First-principles data

When the point defect Os_Ge in tetragonal germanium oxide (charge 0, spin 1, about D2h symmetry, nucleus: Ge with 6 O at 1.86 to 1.93 Å, 2.93 Å from the atom with the most spin, mean of 2 alike) is calculated with HSE06, the quadrupole coupling eQVzz/h of ⁷³Ge is -25.0 MHz, the field-gradient asymmetry η is 0.75, the net spin on the atom (in its Voronoi cell) is -0.002 electrons, the net s spin on the atom (in its PAW sphere) is -0.002 electrons and the net p spin on the atom (in its PAW sphere) is -0.001 electrons.